Calculated properties

crystal & space group & case & method & remark & substitution energy [eV] \\
\hline
GeSi2 & P3m1 & As substituting for Si (site 1 of 8), 1 in 32 & DFT (LDA) & - & 0.39 \\
ZrTi$_2$PtSi$_4$ & No. 6 & $\mathrm{Ge_{Si}}$ (site 1 of 4), 1 in every 16 substituted & optB88-vdW & doubtful: it includes the strain energy of another functional's geometry & 0.54 \\
ScOs2 & P63/mmc & Ti substituting for Sc, 1 in 12 & DFT-r2SCAN & - & 0.72 \\
ScAlN$_2$ & No. 164 & $\mathrm{Hf_{Sc}}$ (site 1 of 2), 1 in every 12 substituted & DFT-PBEsol & doubtful: it includes the strain energy of another functional's geometry & -0.34 \\
Co$_5$Pd & No. 155 & $\mathrm{Ru_{Co}}$ (next to 9 Co and 3 Pd), 1 in every 20 substituted & SevenNet-l3i5 (machine-learned potential) & - & 0.28 \\
SiGe & No. 1 & $\mathrm{In_{Si}}$ (site 6 of 6), 1 in every 24 substituted & DFT-PBE & doubtful & 0.90 \\
In2Al3As5 & Cm & Sn substituting for As (site 2 of 3), 1 in 15 & DFT-PBEsol & doubtful & 1.73 \\
CuGaSe2 & P3m1 & Al substituting for Ga, 1 in 9 & PW91 & doubtful: it includes the strain energy of another functional's geometry & -0.62 \\